Simulation summary

Ta4MnCo (space group I422) was studied in r2SCAN meta-GGA, where its volume equals 15.6 Å³/atom. Within HSE06 hybrid DFT, Sc4CS3 (space group I4/mmm) is found to have a volume of 16.4 Å³/atom.